triclinic AuSe₄S₂Br₂(10-1) slab (P-1) / r2SCAN+rVV10 / surface energy 0.20 J/m2
orthorhombic Zr₃Rh₅ (Cmcm) / DFT-r2SCAN / volume 16.5 Å³/atom